Computed values

SiO2 on Si(001), Si atom (bonded to 1 O at 1.68 Å and 3 Si at 2.33 to 2.58 Å; 1.4 Å from the defect's centre; 0.7 Å into the Si from the interface) at an O vacancy (charge 0; 0.3 Å into the Si from the interface) in a stack | PBEsol ΔSCF on HSE06 geometries (remark: atoms' shifts narrowly missed their lab check; one small model of the interface; the frozen core made Si's shifts 12% too large in test molecules) | Si 2p core-level shift relative to the mean binding energy inside defect-free Si 1.02 eV | initial-state contribution to the Si 2p core-level shift relative to the mean line position inside the defect-free Si 0.81 eV | Si 2p BE shift due to core-hole screening, relative to the mean line inside the Si in the absence of the defect 0.21 eV
Cl on the Ni site at the (011) twin boundary in MnP-type NiSi, one impurity atom per 0.66 nm² | PBEsol (remark: not checked against measurements) | minimum segregation energy over all sites, relative to a substitutional site in bulk NiSi (negative if bound) -0.81 eV
splitting of chemisorbed W(OH)F4 into adsorbed WOF4 and a hydrogen adatom on Si-terminated WSi2(112) with the tetragonal structure | optB88-vdW//rev-vdW-DF2 (remark: this method puts whole depositions too far uphill) | reaction energy with each species adsorbed separately 0.12 eV
gas-phase dissociative ionization e⁻ + CF2=CFCH=CH2 → CH2CHCFCF⁺ (rearranged) + F + 2 e⁻, parent molecule: 1,1,2-trifluoro-1,3-butadiene | ωB97M-V//ωB97X-D3(BJ) | minimum energy thermochemically required for the reaction at 0 K 12.35 eV